First-principles data

Mg2ZrO4 (C2/m) by r2SCAN meta-GGA -> vibrational free energy F_vib at T = 50 K 71 meV per atom, vibrational free energy F_vib at T = 100 K 70 meV per atom, vibrational free energy F_vib at T = 200 K 64 meV per atom, vibrational free energy F_vib at T = 298 K 50 meV per atom, vibrational free energy F_vib at T = 600 K -26 meV per atom, vibrational free energy F_vib at T = 1000 K -183 meV per atom